DFT results

a-Al2O3/a-InGaZnO4 interface with a nearby oxygen vacancy, site with 2 In and 2 Zn neighbors in amorphous InGaZnO4, 5.1 Å away from interface 2 | DFT (r2SCAN) (remark: one site in one model; shallow levels aren't counted; includes a wider rearrangement of the stack; a lower structure may be missing) | stable charge across the gap of amorphous InGaZnO4: 2 e